Computed values

PBEsol on r2SCAN+rVV10 geometries gives a freestanding (001)-oriented Hf0.5Zr0.5O2 thin film 6 cation layers thick, cut from the ferroelectric orthorhombic Pca2_1 phase (P along c, Hf and Zr in alternate planes, 1×2 periodicity, 2 OH⁻ on the positive polar surface and 2 H⁺ on the negative polar surface, doping 2 Dy_Hf and 1 V_O per 53 Å², dopant sites in the central layers) (remark: not checked against measurements; includes the doped film's leaving its phase; includes a move of the O vacancy to the surface) a solution energy (taking up bixbyite Dy2O3 and giving off monoclinic HfO2) of -0.399 eV per Dy.